Simulation summary

- tetragonal CaRb₂H₄ [I4/mmm]: r2SCAN+rVV10 electron band mass 0.77 m_0
- Hf4SiN3 [P63/mmc]: PBEsol N(E) within ~0.4 eV of EF 0.362 states/eV per atom
- La2PtGa [P21/m], (100) surface, 11.4 Å film: r2SCAN work function Φ 3.15 eV
- rhombohedral Zn₅Mg₂S₇ [R3m], lithium at the magnesium position (site 2 of 2), 1 out of 6: r2SCAN lattice parameter a 3.839 Å, c 66.75 Å, average distance from the impurity site to the 4 nearest atoms 2.384 Å, relative variation of the volume per atom -0.699 %